{"compound": "orthorhombic In5AlP6", "space_group": "Pmm2", "system": "with the lattice vectors of In5AlAs6", "method": "r²SCAN0", "calculated lowest direct band-gap energy E_dir [eV]": 1.874}
{"compound": "HgZn3SeTe3", "space_group": "R3m", "system": "on the lattice of HgZn3STe3", "method": "HSE06", "calculated lowest direct band-gap energy E_dir [eV]": 0.762}